First-principles data

matlockite-type GdOCl, (100) surface plane, 7.8-Å-thick slab by HSE03 → computed band gap 5.29 eV
Ag8Ga (space group I4/mmm) by SG4 → computed band gap 0.00 eV
Hf3ZrCN2 (space group #160), (11-20) surface plane, 6.4-Å-thick slab by HSE → computed band gap 0.00 eV
Sc2SbTe (space group #160), (11-20) surface plane, 8.1-Å-thick slab by GGA-PBEsol → computed band gap 0.00 eV
KInS (space group #63) by HSE → computed band gap 0.00 eV
CoRhAs2P2 (space group Pc) by HSE → computed band gap 0.88 eV
HfPt2S2Se4 (space group #12) by HISS+SOC → computed band gap 1.58 eV
WFePt2 (space group #123) by HSE → computed band gap 0.00 eV
PbIn2O4 (space group Fd-3m) by DFT-LDA → computed band gap 2.06 eV
Ti3Zr2C2N3 (space group #12), (100) surface plane, 9.0-Å-thick slab by r²SCAN → computed band gap 0.00 eV
TaW2SnS8 (space group #8) by r2SCAN+SOC → computed band gap 0.00 eV
CaBi2O4 (space group C2/m) by HSE03 → computed band gap 2.78 eV